Compound	Case	Functional	Remark	Result
surface reaction HCOOH(ads) → CHOH(ads) + O(ads) on Cp-covered Ir(111) (1.9 Cp nm⁻²)	1.61 nm² cell	harmonic transition-state theory on RPBE//rev-vdW-DF2	the layer has a lower arrangement that the search missed	log10 of the reverse rate constant in s⁻¹ at 300 °C, per site at unit coverages 7.2
one Br atom on free-standing graphene with a six-atom hole (one ring)	-	r2SCAN+rVV10	barely checked against measurements; a lower site may be missing	binding energy Eb at the lowest-energy site (with respect to the isolated atom, positive for binding) 4.05 eV; energy relative to ½ Br2, at its deepest site -2.89 eV; energy of the most stable site referenced to the pristine-sheet adatom -3.30 eV